When Cu3Ru (space group Pm-3m, #221) is calculated with SevenNet-0 (machine-learned potential), the bulk modulus is 177 GPa.

We ran PET-OMat-S (machine-learned potential) on PtPdGe (space group P6_3mc, #186) and found that its bulk modulus is 151 GPa.

We ran hybrid DFT (HSE06) on Hf3N (space group P6322) and found that its bulk modulus is 164 GPa.

When AlAgCu4 (space group F-43m) is calculated with hybrid DFT (HSE06), the bulk modulus is 111 GPa.

We ran PET-OMat-S (machine-learned potential) on Pb3Pt4Ti4Si (space group Pmm2, #25) and found that its bulk modulus is 135 GPa.

We ran DFT (PBEsol) on Sc4GeO8 (space group C2/m, #12) and found that its bulk modulus is 132 GPa.

We ran DFT (LDA) on BaPb2SrO4 (space group P4/mmm) and found that its bulk modulus is 104 GPa.

When BiAlSe3 (space group R3m) is calculated with PET-OMAD-S+D3(BJ) (machine-learned potential), the bulk modulus is 52 GPa.